First-principles data

Compound  Case  Functional  Remark  Result
amorphous In2O3  In atom (with a share of the trapped electrons; neighbours O at 2.14, 2.17, 2.19, 2.21 and 2.32 Å; nearest metal In at 3.00 Å; 2.94 Å from the defect) at interstitial H (charge -1; as a hydroxyl; nearest metals In at 2.3 Å, In at 2.6 Å, In at 2.7 Å, In at 2.9 Å and In at 3.0 Å)  DFT-r2SCAN  not checked against measurements; a learned potential made the glass; metals trap two of the electrons, and in HSE06 such forms are almost never as stable as charge +1; includes a lasting rearrangement of the glass; without the cell's charged background, about 0.2 eV higher per unit of positive charge; with the core hole its sign may differ  initial-state In 1s binding-energy shift (relative to its element's mean in the defect-free film) 0.49 eV; initial-state In 1s binding-energy shift (relative to the same atom without the defect) 0.42 eV
hydroxylated (101) face of α-cristobalite SiO2 with 4.9 OH nm⁻² present as single silanols  band of the Si-O stretch of O bonded to Hf and Si (mixed with the Hf-O stretch of O bonded to Hf and Si; one mode per cell) at the reacting site before the step O-HfCl3* + O → O-HfOCl2* + Cl (earlier: HfCl4 binds at O-H and loses Cl as HCl), 1.6 nm² cell  r2SCAN+rVV10  -  mean length of the stretching bonds 1.620 Å; Cartesian force constant between the bond's two atoms (along the bond) 23.5 eV/Å²; share of the named motion in the band 54 %